Computed values

* diamond (carbon), Mg_C-O_C pair, charge 0, C1 but nearly Cs symmetry: HSE06 at r²SCAN's lattice (remark: the ground state's spin is unsure) average distance between the defect O atom and 2 neighboring C atoms 1.417 Å